Simulation summary

When GaAs (space group P4$_{2}$/mnm) is calculated with r²SCAN+rVV10 shifted to the HSE06 gap, the n$_{⊥c}$ (λ = 589 nm) is 3.60 and the refractive index at 589 nm for light polarized along c is 3.48. In the lab, GaAs (F-43m) shows a refractive index of 3.42 (single crystal). In the lab, GaAs (zincblende, F-43m) shows a refractive index of 3.3 (300 K). When NaTlFeCl$_{5}$ (space group C2/c) is calculated with r²SCAN+U+rVV10 shifted to the HSE06 gap, the refractive index at 589 nm for light polarized along c is 1.90, the n(589 nm) for E ⊥ bc is 1.91 and the index of refraction along b at a wavelength of 589 nm is 1.97. We ran r²SCAN+rVV10 shifted to the HSE06 gap on KMnPuS$_{3}$ (space group Cmcm) and found that its refractive index at 589 nm for light polarized along a is 2.36, its index of refraction along b at a wavelength of 589 nm is 2.11 and its refractive index at 589 nm for light polarized along c is 2.47. We ran r²SCAN+U shifted to the HSE06 gap on Ba7Ca2Mn5O20 (space group R-3m) and found that its n$_{⊥c}$ (λ = 589 nm) is 2.11 and its refractive index at 589 nm for light polarized along c is 2.25. We ran r²SCAN+U+rVV10 shifted to the HSE06 gap on MnGeCl$_{4}$ (space group C2/m) and found that its RI at 589 nm (almost normal to the bc plane) is 2.03, its index of refraction along b at a wavelength of 589 nm is 2.12 and its index of refraction at 589 nm for light polarized 4° from the c-axis is 2.16. When Li2MgZrO4 (space group I-4m2) is calculated with r²SCAN shifted to the HSE06 gap, the n$_{⊥c}$ (λ = 589 nm) is 1.87 and the refractive index at 589 nm for light polarized along c is 1.95. We ran r²SCAN shifted to the HSE06 gap on CsRb2Np3O12 (space group R-3m) and found that its n$_{⊥c}$ (λ = 589 nm) is 2.21 and its refractive index at 589 nm for light polarized along c is 2.00. When C$_{9}$H$_{13}$NO$_{4}$ (space group Cc) is calculated with r²SCAN+rVV10 shifted to the HSE06 gap, the index of refraction along b at a wavelength of 589 nm is 1.67, the index of refraction at 589 nm along a principal axis tilted 27° from a is 1.70 and the index of refraction at 589 nm for light polarized 53° from the c-axis is 1.90. When C11H9Cl2N3O5 (space group P-1) is calculated with r²SCAN+rVV10 shifted to the HSE06 gap, the index of refraction at 589 nm along a principal axis tilted 44° from a is 1.55, the index of refraction at 589 nm for light polarized 24° from the c-axis is 1.91 and the n(589 nm, E nearly ⊥ ac) is 2.04. When NaAgAl$_{2}$Te$_{4}$ (space group I-4) is calculated with r²SCAN+rVV10 shifted to the HSE06 gap, the n$_{⊥c}$ (λ = 589 nm) is 2.77 and the refractive index at 589 nm for light polarized along c is 2.72. We ran r²SCAN+rVV10 shifted to the HSE06 gap on C$_{12}$H$_{14}$N$_{4}$S$_{2}$ (space group P-1) and found that its RI at 589 nm (vibration direction 29° from b) is 1.57, its index of refraction at 589 nm along a principal axis tilted 38° from a is 1.88 and its index of refraction at 589 nm for light polarized 13° from the c-axis is 2.04. We ran r²SCAN shifted to the HSE06 gap on YAg(SO$_{4}$)$_{2}$ (space group R-3) and found that its n$_{⊥c}$ (λ = 589 nm) is 1.70 and its refractive index at 589 nm for light polarized along c is 1.72. We ran r²SCAN+rVV10 shifted to the HSE06 gap on Tl3Tb2BiSe6 (space group C2/m) and found that its index of refraction along b at a wavelength of 589 nm is 3.58, its RI at 589 nm (almost normal to the bc plane) is 3.63 and its index of refraction at 589 nm for light polarized 5° from the c-axis is 3.76. When Cs3La2CeS6 (space group C2/m) is calculated with r²SCAN+rVV10 shifted to the HSE06 gap, the refractive index along c* at a wavelength of 589 nm is 1.99, the refractive index at 589 nm for light polarized along a is 2.07 and the index of refraction along b at a wavelength of 589 nm is 2.07. We ran r²SCAN+rVV10 shifted to the HSE06 gap on RbLiReBr6 (space group P-31c) and found that its n$_{⊥c}$ (λ = 589 nm) is 1.99 and its refractive index at 589 nm for light polarized along c is 1.94. When C$_{9}$H$_{6}$AuClN$_{3}$PS$_{3}$ (space group P-1) is calculated with r²SCAN+rVV10 shifted to the HSE06 gap, the index of refraction at 589 nm for light polarized 31° from the c-axis is 1.89, the index of refraction at 589 nm along a principal axis tilted 27° from a is 1.98 and the RI at 589 nm (vibration direction 37° from b) is 2.16.